Computed values

- Br₃ClCr₂I₂, 2D slab: DFT (r2SCAN) lattice constant a 6.610 Å, lattice constant b 11.17 Å, mean distance to the nearest neighbour 2.513 Å, height between the outermost atoms 3.116 Å, shortest distance from Cl to its first shell of neighbours 2.375 Å, longest distance from Cl to its first shell of neighbours 2.375 Å